Calculations on the reaction OH* → H* + O* on Si-terminated MnP-type RhSi(011) (axes b < a < c) with r2SCAN+rVV10//rev-vdW-DF2 (remark: not checked against measurements) yield a ΔE_rxn (species adsorbed separately) of 1.16 eV.
With ωB97X-D3(BJ), we obtain for gaseous Zr(NHMe)4⁺ (doublet, cation of: tetrakis(methylamido)zirconium) a shortest center-to-ligand Zr-N distance of 1.999 angstrom, a longest centre–ligand distance r_max(Zr–N) of 2.274 angstrom, a smallest N–Zr–N valence angle of 98 ° and a maximum N–Zr–N valence angle of 117 °.
Calculations on the reaction O-[C3H9Si]* + Hf(MeCp)2Me(OMe) → O-Hf(MeCp)2(OMe)* + [C3H9Si]Me (Hf(MeCp)2Me(OMe) = methoxo(methyl)bis(methylcyclopentadienyl)hafnium) at a full inhibitor layer of (dimethylamino)trimethylsilane (bound by SiMe3(NMe2) + H* → SiC3H9* + C2H7N; 2.8 per nm²), less one molecule per cell, on amorphous SiO2 with 4.1 OH per nm² (1.45 nm² cell) with optB88-vdW//r2SCAN+rVV10 (remark: not checked against measurements; an unconfirmed saddle; one patch of a glass that a learned potential made; the slab has a lower form) yield an apparent barrier (transition state vs. separated reactants) of 1.10 eV and an ETS − EIS, with the adsorbed state as initial state (IS) of 2.37 eV.
With r2SCAN, we obtain for an interstitial hydrogen atom next to arsenic at a substitutional site in diamond-cubic Ge (in its lowest form at each charge) a relaxation volume in charge state 0 of 6.8 Å^3, a dE_f/dε for biaxial strain in the (001) plane, tension positive, q = 0 of -40 meV/%, a strain sensitivity of the defect formation energy under [110] uniaxial tensile stress, signed minimum over orientations (q = 0) of -33 meV/% and a strain derivative of the defect formation energy for uniaxial stress along [110] (tensile strain positive), charge state 0, maximum over defect orientations of -6 meV/%.
Calculations on randomly placed Al vacancies in Al5Mo in R-3c (6.2 per 100 lattice sites, or 8% of the Al sites, atoms at rest, averaged over directions) with LDA + Kubo-Greenwood on PBEsol geometries (remark: not checked against measurements; many defects may have changed form on relaxing) yield a residual electrical resistivity of 121 uOhm cm and a concentration-normalised residual resistivity of the defects of 19 μΩ cm per % of sites.
With optB88-vdW//rev-vdW-DF2, we obtain for the splitting of surface-bound (CH3)3CN into surface-bound CH3C(CH3)N and CH3 on the nitrogen-terminated (10-11) face of the epsilon phase of TaN (remark: not checked against measurements) a ΔE_rxn (species adsorbed separately) of -0.17 eV.
Calculations on gaseous GeCl2I (name: dichloroiodogermyl radical) with ωB97M-V//ωB97X-D3(BJ) yield a weight of Cl-centered 3p orbitals in the vertical-ionization hole orbital of 26 %, a weight of I-centered 5p orbitals in the vertical-ionization hole orbital of 26 %, a weight of Ge-centered 4p orbitals in the vertical-ionization hole orbital of 24 %, a weight of Ge-centered 4s orbitals in the vertical-ionization hole orbital of 21 % and a root-mean-square (RMS) radius of the orbital from which the electron is removed in vertical ionization of 2.2 angstrom.
With RPBE, we obtain for indium at the nickel position in CaF2-type NiSi2 (remark: not checked against measurements) a relaxation volume ΔV_rel of 27.4 Å^3, a formation energy sensitivity to equibiaxial tensile strain in the (001) plane, ∂E_form/∂ε of -137 meV/% and a dE_f/dε (uniaxial stress ∥ [100], tensile ε > 0) of -40 meV/%.
Calculations on an isolated pair of neutral Cd and Sb atoms (lowest electronic state found, head-on collision, by centre-of-mass energy) with scalar-relativistic r2SCAN (remark: not checked against measurements) yield a distance of closest approach at 1000 eV of 0.724 angstrom and a distance of closest approach at 3000 eV of 0.524 angstrom.
Calculations on RuO4 adsorbed on a full inhibitor layer of butanethiol (bound by BuSH → C4H9S* + ½ H2; 6.1 per nm²), less one molecule per cell, on clean Cu(111) (1.48 nm² cell) with r2SCAN+rVV10 (remark: not checked against measurements) yield a molecular E_ads, negative for exothermic adsorption of -3.24 eV.
Calculations on an O atom (neighbours Zn at 1.86 Å (which has 4 O), Zn at 1.89 Å (4 O), In at 2.05 Å (3 O); 3.53 Å from the defect) at an O vacancy (charge +1; the missing O was bonded to 2 In and 2 Zn; nearest metals In at 2.0 Å, Zn at 2.1 Å, In at 2.2 Å, Zn at 2.6 Å and Ga at 3.6 Å) in amorphous In-Ga-Zn oxide (In:Ga:Zn = 5:1:6) with r2SCAN (remark: not checked against measurements; a learned potential made the glass; this form is never the stable one in HSE06) yield an oxygen-17 isotropic hyperfine coupling (HFC) of -20.9 MHz, a ¹⁷O hyperfine principal value (smallest in magnitude) of -11.0 MHz, a principal ¹⁷O HFCC (middle in magnitude) of -11.1 MHz and a principal ¹⁷O hyperfine coupling constant of largest magnitude of -40.6 MHz.
Calculations on the gas-phase dissociative electron attachment e⁻ + AlF3(NCMe) → AlF3⁻ + MeCN (NCMe: acetonitrile) with r2SCAN-D4//ωB97X-D3(BJ) (remark: not checked against measurements) yield a reaction threshold energy from thermochemistry at 0 K of 0.33 eV.